Calculated properties

Crystal, System, Functional, Remark, Result
amorphous SiO2 surface bearing 4.1 OH groups per nm², "reaction [C4H10O2Si]H* + MoO2Cl2 → [C4H10O2Si]MoO2Cl* + HCl at a full inhibitor layer of butyltrihydroxysilane (bound by Si(nBu)(OH)3 + H* → SiC4H11O2* + H2O; 2.8 per nm²), less one molecule per cell,, cell footprint 1.45 nm², gas pressure set to 10 Pa", transition-state theory on optB88-vdW//r²SCAN+rVV10, not checked against measurements; an unconfirmed saddle; one patch of a glass that a learned potential made; the slab has a lower form; with estimated vibrations, "lg(k/s⁻¹) for the reaction starting from the adsorbed state, 400 °C 8.1"
a-HfO2 with 6.7 F/nm², "reaction BuSH → SBu* + H* (by S-H scission; BuSH = butanethiol), cell footprint 1.19 nm², gas pressure set to 10 Pa", transition-state theory on rev-vdW-DF2//r²SCAN+rVV10, this method missed its lab check on sticking probabilities; includes a rearrangement of the surface; one patch of a glass that a learned potential made; the slab has a lower form; with estimated vibrations, "lg(k/s⁻¹) for the reaction starting from the adsorbed state, 250 °C 4.5"